* (10-10) Ru<sub>5</sub>W surface in P-62m, 12.2-Å-thick slab: HSE12s density of states within about 0.2 eV of the Fermi energy 0.864 states/eV per atom
* BaCa<sub>2</sub>Ga<sub>2</sub>Zn<sub>2</sub> in R-3m: PBEsol ΔH<sub>f</sub> -0.35 eV/atom